r2SCAN meta-GGA predicts that Gd3Pd2Rh4In3 (Imm2) (remark: doubtful: the cell and its end members may not have kept one structure) has a mixing energy relative to GdPd2In and GdRh2In in the Fm-3m structure of 27.42 meV atom⁻¹.